With r²SCAN+rVV10, we obtain for CsNa2SbS4 (I-42m) an electron effective mass m<sub>n</sub>* (density of states) of 1.0 m0, an electron effective density of states (Nc) at 300 K of 2.7e+19 cm^-3, an energy distance from the lowest conduction band to the next of 1.83 eV, a m<sub>h</sub> of 3.3 m0, a valence-band density-of-states effective mass of 6.5 m0 and an effective density of states at the valence band edge at 300 K of 4.2e+20 cm^-3. Calculations on C<sub>36</sub>H<sub>30</sub>Ge<sub>2</sub>O<sub>2</sub> (P-1) with r²SCAN+rVV10 yield an electron effective mass m<sub>n</sub>* (density of states) of 5.3 m0, an electron effective density of states (Nc) at 300 K of 3.1e+20 cm^-3, an energy distance from the lowest conduction band to the next of 0.03 eV, a valence-band density-of-states effective mass of 21 m0, an effective density of states at the valence band edge at 300 K of 2.3e+21 cm^-3 and a ΔE(VB1–VB2) of 0.65 eV. Calculations on C10H8FNO2S (P-1) with r²SCAN+rVV10 yield an electron effective mass m<sub>n</sub>* (density of states) of 6.5 m0, an electron effective density of states (Nc) at 300 K of 4.1e+20 cm^-3, an energy distance from the lowest conduction band to the next of 0.05 eV, a m<sub>h</sub> of 22 m0, a valence-band density-of-states effective mass of 16 m0 and an effective density of states at the valence band edge at 300 K of 1.7e+21 cm^-3. Calculations on UCs<sub>2</sub>Sb<sub>2</sub>S<sub>6</sub> (C2/m) with r²SCAN+rVV10 yield an electron effective mass m<sub>n</sub>* (density of states) of 26 m0, an electron effective density of states (Nc) at 300 K of 3.2e+21 cm^-3, an energy distance from the lowest conduction band to the next of 0.05 eV, a m<sub>h</sub> of 1.7 m0, a valence-band density-of-states effective mass of 2.9 m0 and an effective density of states at the valence band edge at 300 K of 1.2e+20 cm^-3.